First-principles data

In3NAs2 in Imm2; LDA; formation energy from the elements: -0.10 eV atom⁻¹
Zn2SeS in Cm; BLYP (remark: doubtful: it includes the strain energy of another functional's geometry); formation energy from the elements: -0.78 eV atom⁻¹
ordered PtGe0.25Si0.75 in No. 6; PBEsol; formation energy from the elements: -0.67 eV atom⁻¹
TaW3 in No. 166; revPBE (remark: doubtful: it includes the strain energy of another functional's geometry); formation energy from the elements: -0.06 eV atom⁻¹
Ba2ZrPbO6 in No. 123, (1+1) SL; MACE-MPA-0 (machine-learned potential); formation energy from the elements: -2.60 eV atom⁻¹
ordered Ta0.5Nb0.5Sb2 in No. 13, (2+2) SL; PET-OMAD-S (machine-learned potential); formation energy from the elements: -0.26 eV atom⁻¹
GeSb2Se4, sheet; r²SCAN (remark: doubtful: it includes the strain energy of another functional's geometry); formation energy from the elements: -0.20 eV atom⁻¹
chalcopyrite magnesium germanium diphosphide; PBEsol; formation energy from the elements: -0.30 eV atom⁻¹
W2CrMoN4 in P-6m2, 2 + 2 superlattice; PBEsol; formation energy from the elements: -0.58 eV atom⁻¹
ordered Ta2Mo0.5W0.5Co in No. 129, (2+2) SL; LDA (remark: doubtful: it includes the strain energy of another functional's geometry); formation energy from the elements: -0.07 eV atom⁻¹
BiTeF in P63mc; PBEsol; formation energy from the elements: -1.10 eV atom⁻¹
ordered SnS0.5Se0.5 in No. 166; SevenNet-0 (machine-learned potential); formation energy from the elements: -0.42 eV atom⁻¹
Mn2NiCuBi2 in No. 115; SCAN (remark: doubtful: it includes the strain energy of another functional's geometry); formation energy from the elements: -0.03 eV atom⁻¹
ordered PbSnSe0.5S0.5Te in No. 123, (2+2) SL; PET-MAD-S 1.6 (machine-learned potential); formation energy from the elements: -0.40 eV atom⁻¹
NbN in I41md; LDA (remark: doubtful: it includes the strain energy of another functional's geometry); formation energy from the elements: -1.74 eV atom⁻¹; vs observed: NbN (phase not stated): formation enthalpy = -236.4 kJ/mol (298.15 K)
ordered Sn0.5Si0.25Ge0.25 in No. 13, (2+2) SL; PBE; formation energy from the elements: 0.17 eV atom⁻¹